{"compound": "trigonal Ag2InGaO4", "space_group": "P-3m1", "method": "r²SCAN", "C33 [GPa]": 378.6, "C44 [GPa]": 9.81, "Poisson's ratio from the Hill-averaged bulk and shear moduli": 0.385}
{"compound": "YZr3N4", "space_group": "P63/mmc", "method": "GGA-PBEsol", "C33 [GPa]": 431.8, "C44 [GPa]": 164.0, "Poisson's ratio from the Hill-averaged bulk and shear moduli": 0.238, "v_L (polycrystal) [km/s]": 7.919, "polycrystalline shear wave velocity [km/s]": 4.644, "Θ_D (elastic) [K]": 664.0}
{"compound": "Pd2Al", "space_group": "P63/mmc", "method": "GGA-PBEsol", "C33 [GPa]": 294.9, "C44 [GPa]": 42.00, "Poisson's ratio from the Hill-averaged bulk and shear moduli": 0.377, "v_L (polycrystal) [km/s]": 5.140, "polycrystalline shear wave velocity [km/s]": 2.288, "Θ_D (elastic) [K]": 316.9}
{"compound": "rhombohedral Nb3Ru2Mo2", "space_group": "R-3m", "method": "HSE", "C33 [GPa]": 378.0, "C44 [GPa]": 117.9, "Poisson's ratio from the Hill-averaged bulk and shear moduli": 0.314, "v_L (polycrystal) [km/s]": 6.210, "polycrystalline shear wave velocity [km/s]": 3.232, "Θ_D (elastic) [K]": 430.4}
{"compound": "tetragonal ordered Sn0.5Si2.5N4", "space_group": "I-4", "method": "GFN1-xTB (tight binding)", "C33 [GPa]": 242.4, "C44 [GPa]": 87.55, "Poisson's ratio from the Hill-averaged bulk and shear moduli": 0.323, "Vickers hardness predicted by an empirical model [GPa]": 11.05, "v_L (polycrystal) [km/s]": 8.324, "polycrystalline shear wave velocity [km/s]": 4.259}
{"compound": "CoNi5Si3", "space_group": "I-4m2", "method": "GGA-PBEsol", "C33 [GPa]": 286.1, "C44 [GPa]": 66.46, "Poisson's ratio from the Hill-averaged bulk and shear moduli": 0.356, "v_L (polycrystal) [km/s]": 6.369, "polycrystalline shear wave velocity [km/s]": 3.014, "Θ_D (elastic) [K]": 441.3}
{"compound": "trigonal Ta4Nb2C3", "space_group": "P3m1", "method": "HSE", "C33 [GPa]": 531.4, "C44 [GPa]": 139.6, "Poisson's ratio from the Hill-averaged bulk and shear moduli": 0.266, "v_L (polycrystal) [km/s]": 6.090, "polycrystalline shear wave velocity [km/s]": 3.437, "Θ_D (elastic) [K]": 474.7}
{"compound": "MgIn2SiN4", "space_group": "I-42m", "method": "GGA-PBEsol", "C33 [GPa]": 187.6, "C44 [GPa]": 109.8, "Poisson's ratio from the Hill-averaged bulk and shear moduli": 0.296, "v_L (polycrystal) [km/s]": 6.803, "polycrystalline shear wave velocity [km/s]": 3.659, "Θ_D (elastic) [K]": 518.4}